DFT results

1. PbBeSiO4 (space group Cc): at 0 K, r²SCAN largest clamped electro-optic coefficient 8.87 pm/V, n³r^S in the optimum orientation 62.4 pm/V, highest ratio of constant-strain n³r to relative permittivity along the field 2.80 pm/V
2. MoO2(TeO3) (space group P2_1): at 0 K, r²SCAN+rVV10 largest clamped electro-optic coefficient 21.46 pm/V, max. n³r^S 249.9 pm/V, best-direction ratio of clamped n³r to the dielectric constant along the field 11.78 pm/V
3. Ba2WO5 (space group P4mm): at 0 K, r²SCAN largest clamped electro-optic coefficient 12.59 pm/V, max. n³r^S 95.2 pm/V, best-direction ratio of clamped n³r to the dielectric constant along the field 4.11 pm/V
4. LiVMo3O12 (space group P1): at 0 K, r²SCAN+rVV10 largest clamped electro-optic coefficient 34.59 pm/V, max. n³r^S 488.0 pm/V, best-direction ratio of clamped n³r to the dielectric constant along the field 18.01 pm/V
5. elpasolite Cs2NaBiF6 (space group Fm-3m): at 0 K, the Pockels tensor largest clamped electro-optic coefficient 0.00 pm/V, highest ratio of constant-strain n³r to relative permittivity along the field 0.00 pm/V, n³r^S in the optimum orientation 0.0 pm/V
6. AgScS2 (space group R3m): at 0 K, r²SCAN+rVV10 largest clamped electro-optic coefficient 4.61 pm/V, n³r^S in the optimum orientation 95.0 pm/V, highest ratio of constant-strain n³r to relative permittivity along the field 4.61 pm/V
7. SiSe2 (space group R3): at 0 K, r²SCAN largest clamped electro-optic coefficient 4.92 pm/V, n³r^S in the optimum orientation 57.6 pm/V, highest ratio of constant-strain n³r to relative permittivity along the field 8.28 pm/V
8. BaIrTlH6 (space group F-43m): at 0 K, r²SCAN largest clamped electro-optic coefficient 10.02 pm/V, n³r^S in the optimum orientation 95.4 pm/V, highest ratio of constant-strain n³r to relative permittivity along the field 7.67 pm/V
9. RbAu(IO3)4 (space group C2): at 0 K, r²SCAN largest clamped electro-optic coefficient 15.21 pm/V, max. n³r^S 105.1 pm/V, best-direction ratio of clamped n³r to the dielectric constant along the field 10.88 pm/V
10. LiAsP2O7 (space group P2_1/c): at 0 K, the Pockels tensor largest clamped electro-optic coefficient 0.00 pm/V, highest ratio of constant-strain n³r to relative permittivity along the field 0.00 pm/V, n³r^S in the optimum orientation 0.0 pm/V
11. NaAsP2Se3S3 (space group R3): at 0 K, r²SCAN largest clamped electro-optic coefficient 13.95 pm/V, max. n³r^S 254.0 pm/V, best-direction ratio of clamped n³r to the dielectric constant along the field 14.07 pm/V
12. ilmenite-type ZnSnO3 (space group R-3): at 0 K, the Pockels tensor largest clamped electro-optic coefficient 0.00 pm/V, highest ratio of constant-strain n³r to relative permittivity along the field 0.00 pm/V, n³r^S in the optimum orientation 0.0 pm/V
13. Na2Nb4O11 (space group Cmm2): at 0 K, r²SCAN largest clamped electro-optic coefficient 42.35 pm/V, max. n³r^S 467.8 pm/V, best-direction ratio of clamped n³r to the dielectric constant along the field 15.14 pm/V
14. Cs3Na2SnAs3 (space group P-62m): at 0 K, r²SCAN+rVV10 largest clamped electro-optic coefficient 5.56 pm/V, max. n³r^S 93.9 pm/V, best-direction ratio of clamped n³r to the dielectric constant along the field 9.50 pm/V
15. AgGaSiS4 (space group I-4): at 0 K, r²SCAN largest clamped electro-optic coefficient 3.37 pm/V, n³r^S in the optimum orientation 44.5 pm/V, highest ratio of constant-strain n³r to relative permittivity along the field 5.36 pm/V
16. Be7NbO9F (space group C2): at 0 K, r²SCAN largest clamped electro-optic coefficient 5.26 pm/V, highest ratio of constant-strain n³r to relative permittivity along the field 1.58 pm/V, n³r^S in the optimum orientation 35.9 pm/V
17. Ag2TaNbO6 (space group R3): at 0 K, r²SCAN largest clamped electro-optic coefficient 49.52 pm/V, n³r^S in the optimum orientation 717.7 pm/V, highest ratio of constant-strain n³r to relative permittivity along the field 10.49 pm/V
18. AgAlGeSe4 (space group I-4): at 0 K, r²SCAN+rVV10 largest clamped electro-optic coefficient 5.22 pm/V, max. n³r^S 99.3 pm/V, best-direction ratio of clamped n³r to the dielectric constant along the field 10.62 pm/V
19. WTeO5 (space group P2_1): at 0 K, r²SCAN+rVV10 largest clamped electro-optic coefficient 22.58 pm/V, max. n³r^S 228.8 pm/V, best-direction ratio of clamped n³r to the dielectric constant along the field 8.52 pm/V
20. BaCaZr2O6 (space group R3): at 0 K, LDA largest clamped electro-optic coefficient 7.05 pm/V, max. n³r^S 71.3 pm/V, highest ratio of constant-strain n³r to relative permittivity along the field 2.44 pm/V
21. AgBe3AlS5 (space group P31m): at 0 K, r²SCAN largest clamped electro-optic coefficient 0.81 pm/V, n³r^S in the optimum orientation 11.0 pm/V, highest ratio of constant-strain n³r to relative permittivity along the field 1.15 pm/V
22. W(PO4)N (space group P4mm): at 0 K, r²SCAN largest clamped electro-optic coefficient 8.35 pm/V, n³r^S in the optimum orientation 71.7 pm/V, highest ratio of constant-strain n³r to relative permittivity along the field 12.66 pm/V
23. GeTe (space group P6_3mc): at 0 K, r²SCAN+rVV10 largest clamped electro-optic coefficient 10.54 pm/V, max. n³r^S 98.4 pm/V, best-direction ratio of clamped n³r to the dielectric constant along the field 21.95 pm/V
24. Li3AgAl4Te8 (space group P-4): at 0 K, r²SCAN largest clamped electro-optic coefficient 3.17 pm/V, n³r^S in the optimum orientation 47.0 pm/V, highest ratio of constant-strain n³r to relative permittivity along the field 5.82 pm/V